DFT results

With rVV10, we obtain for monoclinic HgPSeS2 in C2/m, No. 12 (remark: without LO-TO splitting) a top zone-centre optical mode of 534 1/cm.
Calculations on monoclinic ordered GaAs0.5Sb0.5 in Cm, No. 8 with r2SCAN (remark: without LO-TO splitting) yield a top zone-centre optical mode of 255 1/cm.
With HSE06, we obtain for Ni2AuSn2 in P3m1 (at 9 GPa) (remark: without LO-TO splitting) a top zone-centre optical mode of 267 1/cm.
With MACE-MPA-0 (machine-learned potential), we obtain for tetragonal TiHf3CN2 in I4mm, No. 107 (remark: without LO-TO splitting) a top zone-centre optical mode of 548 1/cm.